Simulation summary

Crystal & Case & Functional & Remark & Φn(P away from electrode) − Φn(P toward electrode) [eV] \\
\hline
(0001)-oriented wurtzite Al0.67Sc0.33N between shorted (111)-oriented platinum electrodes & 8 cation planes thick, ordered alloy with zigzag chains of the rarer cation, fcc Pt strained to fit the film, single domain, with 1/3 F added for each outermost cation at its top interface, at the top electrode & LDA on r2SCAN+rVV10 geometries & the same calculation in r2SCAN+rVV10 missed its lab check; an interface reacted; includes any change in the interface's bonding & 1.05 \\